DFT results

| Compound | Space group | Case | Functional | Remark | Result |
|---|---|---|---|---|---|
| K4BeP2 | R-3m | - | HSE06 hybrid DFT | - | calculated energy gap 1.81 eV |
| Y3PSb2 | I4/mmm | - | r²SCAN+rVV10+SOC | - | density of states within about 0.2 eV of the Fermi energy 0.098 states/eV per atom |
| hexagonal Ca2Ni12P7 | P-6 | Ca-site Sr (15-fold site), 1 of 4 replaced | HSE03 | - | density of states within about 0.4 eV of the Fermi energy 0.422 states/eV per atom |
| Na4HF3 | Pm-3m | Ca substituting for Na (next to 4 F and 2 H), 1 in 16 | WC | doubtful: it includes the strain energy of another functional's geometry | energy of substitution 0.94 eV |